Calculated properties

Task: estimate the r2SCAN+rVV10 result for amorphous As34In6Se60 (remark: a learned potential made the glass; this method failed its lab check; its conductivities tend to be low).
Answer: diffuson thermal conductivity (Allen-Feldman) at 300 K 0.149 W/(m·K) and thermal diffusivity (300 K) 0.110 mm²/s

Q: What does r2SCAN+rVV10 give for germanium-antimony-tellurium-selenium glass (22 at.% Ge, 5 at.% Sb, 49 at.% Te and 24 at.% Se) (remark: a learned potential made the glass; this method failed its lab check; its conductivities tend to be low)?
A: The diffuson thermal conductivity (Allen-Feldman) at 300 K is 0.123 W/(m·K) and the thermal diffusivity (300 K) is 0.104 mm²/s.